Calculated properties

r2SCAN+rVV10 shifted to the HSE06 gap predicts that Be2LiRbBr6 (space group No. 148) has a direct absorption onset at α = 1 μm⁻¹ of 6.09 eV, a calculated E_onset − E_g of 0.05 eV, a direct absorption onset at α = 10 μm⁻¹ of 6.63 eV, an α_direct at λ = 589 nm of 0.00 per μm and an ideal solar conversion efficiency of a 0.5 micron thick PV cell without phonon-assisted absorption of 0.0 %.
r2SCAN shifted to the HSE06 gap predicts that ZnCuNaF6 (space group No. 163) has a direct absorption onset at α = 1 μm⁻¹ of 3.86 eV, a calculated E_onset − E_g of 0.05 eV, a direct absorption onset at α = 10 μm⁻¹ of 3.93 eV, an α_direct at λ = 589 nm of 0.00 per μm and an ideal solar conversion efficiency of a 0.5 micron thick PV cell without phonon-assisted absorption of 0.1 %.
r2SCAN+rVV10 shifted to the HSE06 gap predicts that AuSb2F12 (space group No. 2) has a direct absorption onset at α = 1 μm⁻¹ of 3.23 eV, a calculated E_onset − E_g of 0.02 eV, a direct absorption onset at α = 10 μm⁻¹ of 6.32 eV, an α_direct at λ = 589 nm of 0.00 per μm and an ideal solar conversion efficiency of a 0.5 micron thick PV cell without phonon-assisted absorption of 0.9 %.
r2SCAN+rVV10 shifted to the HSE06 gap predicts that PbSnBr4 (space group C2/m) has a direct absorption onset at α = 1 μm⁻¹ of 3.14 eV, a calculated E_onset − E_g of 0.44 eV, a direct absorption onset at α = 10 μm⁻¹ of 3.89 eV, an α_direct at λ = 589 nm of 0.00 per μm and an ideal solar conversion efficiency of a 0.5 micron thick PV cell without phonon-assisted absorption of 3.6 %.